a free-standing (-111) film of 4 cation layers cut from monoclinic (P21/c) HfO2, bare
functional: r2SCAN+rVV10
remark: not checked against measurements
out-of-plane distance between metal-ion layers 1 and 2, numbered from each free surface and averaged over the two: 3.153 Å
out-of-plane distance between metal-ion layers 2 and 3, numbered from each free surface and averaged over the two: 3.142 Å

Pca2_1 ZrO₂ (111) slab in vacuum (3 cation layers), polar c axis, OH⁻ groups added to the positive face and H⁺ ions to the negative face, 1 of each per 46 Å² surface cell
functional: r2SCAN+rVV10
remark: not checked against measurements
distance between cation planes 1 and 2, counting from the positively polarised side: 2.982 Å
distance between cation planes 2 and 3, counting from the positively polarised side: 2.948 Å

a free-standing (100) film of 6 cation layers cut from monoclinic (P21/c) Hf0.5Zr0.5O2, Hf and Zr in alternate planes, with 2 HCl taken up on each face per 27 Å² cell
functional: r2SCAN+rVV10
remark: not checked against measurements
out-of-plane distance between metal-ion layers 1 and 2, numbered from each free surface and averaged over the two: 2.239 Å
out-of-plane distance between metal-ion layers 2 and 3, numbered from each free surface and averaged over the two: 2.789 Å
out-of-plane distance between metal-ion layers 3 and 4, numbered from each free surface and averaged over the two: 2.250 Å